First-principles data

Task: estimate the PET-MAD-S 1.6 (machine-learned potential) result for Cs3KCl4 (Pm-3m).
Answer: heat of formation -2.23 eV atom⁻¹

Task: estimate the LDA result for CdMg2O3SZn (Pm).
Answer: heat of formation -1.91 eV atom⁻¹